[DFT-PBE] CsAg3O2 (P-3m1, No. 164): mean NN distance = 2.358 Å, unit cell dimension a = 5.800 Å, mean distance between the silver site and the 2 closest atoms = 2.086 Å
[optB88-vdW] α-NiS: ΔHf = -0.4 eV atom⁻¹; vs experimental value: formation enthalpy = -92.8 kJ/mol (NiAs type, 298 K)
[DFT-PBEsol] As, nanosheet: unit cell dimension a = 3.695 Å, b = 4.448 Å, mean NN distance = 2.457 Å, height difference Δz between the highest and lowest atoms = 2.398 Å
[PET-MAD-S 1.6 (machine-learned potential)] InGa4AlN6 (P3m1, No. 156), ε_[0001] = -3%, uniaxial: cell volume per atom = 12 Å3/atom